Computed values

Pd substituting for Ir in UIr2Ge2 (space group I4/mmm) (1 in 10) was studied in PBEsol (remark: not the ground state), where its mean density of states in a window of roughly ±0.4 eV centred on EF equals 1.546 states/eV per atom, its spin polarization around the Fermi energy equals 63.33 %, its net spin magnetic moment per cell equals 11.22 μB and its maximum spin magnetic moment on a single atom equals 1.979 μB. Within N12, Sr4SiGeO8 (space group Cmmm, #65) is found to have a conduction-band effective mass of 0.47 m₀. The (11-20) surface of Rb2NaIrCl6 (space group P-3m1) (10.5 Å film) was studied in HSE06, where its surface energy σ equals 0.15 J/m2. Within HSE06, W substituting for Sn in Ag2ZnSnS4 (space group I-42m) (1 in 4) is found to have a theoretical maximum gap around the Fermi energy of 0.231 eV, a theoretical HOMO-LUMO gap of 0.231 eV, a net spin magnetic moment per cell of 2 μB and a maximum spin magnetic moment on a single atom of 1.146 μB. Within LDA, Ga2Cu4ZrSc (space group P-6m2, #187) is found to have a theoretical band gap of 0.00 eV. Within r2SCAN, a Ga dopant on an In site (4-fold site) in In2ScS4 (space group Imma, #74) (on 1 of 8 sublattice sites) is found to have a substitution energy E_sub of 0.05 eV. Within PBEsol, Hf3O (space group R-3c, #167) is found to have a mean density of states in a window of roughly ±0.4 eV centred on EF of 0.453 states/eV per atom. a (11-20)-oriented Sn4GeTe5 surface (space group R-3m, #166) (4.4 Å thin film) was studied in LDA (remark: doubtful: it includes the strain energy of another functional's geometry), where its surface energy σ equals 0.35 J/m2. Within HISS, a Zn dopant on a Mn site in MnMoV2 (space group Fm-3m, #225) (on 1 of 8 sublattice sites) is found to have a mean density of states in a window of roughly ±0.4 eV centred on EF of 0.426 states/eV per atom. a (11-20)-oriented Hg4CdSe2Te3 surface (space group R3m, #160) (4.5 Å thin film) was studied in HSE06, where its theoretical band gap equals 2.01 eV. Within r2SCAN, the (110) surface of VPd2Cu (space group P4/mmm) (3.8 Å film) is found to have a mean density of states in a window of roughly ±0.2 eV centred on EF of 0.663 states/eV per atom, a spin polarization around the Fermi energy of 44.99 % and a maximum spin magnetic moment on a single atom of 2.153 μB. Within WC, Ni3Co2Si10 (space group I4/mmm, #139) is found to have a mean density of states in a window of roughly ±0.4 eV centred on EF of 0.179 states/eV per atom. A neutral Cu-on-Ag antisite in NiAgCu5 (space group I4mm) (35-atom cell) was studied in r²SCAN+SOC, where its mean density of states in a window of roughly ±0.4 eV centred on EF equals 0.522 states/eV per atom. Within PBEsol+D3, a (110)-oriented ZnAgTe2 surface (space group I-42d, #122) (4.4 Å thin film) is found to have a theoretical band gap of 0.00 eV. A neutral Nb-on-Ta antisite in TiTa2NbC4 (space group P4/mmm) (32-atom cell) was studied in rMS-RPBEl, where its mean density of states in a window of roughly ±0.4 eV centred on EF equals 0.314 states/eV per atom. An ultrathin sheet of tungsten ditelluride (WTe2) (space group P-6m2, #187) (3 layers thick) was studied in r²SCAN+rVV10, where its ⟨dNN⟩ equals 2.722 Å, its vertical height h between the lowest and highest atoms equals 18.55 Å and its mean interlayer distance equals 7.473 Å.